Q: What does MACE-MPA-0 (machine-learned potential) give for Al$_2$ScB$_3$N$_6$ in #157 (remark: doubtful: the cell and its end members may not have kept one structure)?
A: The excess enthalpy over a mechanical mixture of P3m1 AlBN$_2$ and P3m1 ScBN$_2$ is 4.042 meV/atom.